Simulation summary

At the r2SCAN on r2SCAN+rVV10 geometries level, an N atom (in C8H25HfN4; bonded to H, 2 C and Hf; donating an H bond to O) of reacted Hf(NMe2)4 (turned into C8H25HfN4 (with H from the slab, on N and O)) on aminated monoclinic HfO₂(001) (bridging NH₂: 3.8 nm⁻², bridging OH: 3.8 nm⁻²) (adsorbate coverage of 0.95 per nm²) (remark: the surface is metastable, as it has a lower form; other products may be lower) shows a N Bader charge (ground state) of -1.24 e, a QTAIM charge of N in the presence of the core hole, including the hole's charge of -1.24 e and a screening electrons gained by the adsorbate with the core hole (Bader count, which overstates charge transfer) of 0.13.